Simulation summary

monoclinic C5H5Cl3Ti in P21/m, #11 (at a pressure of 2 GPa) was studied in rVV10 (remark: doubtful), where its CBM effective mass equals 3.30 m_0.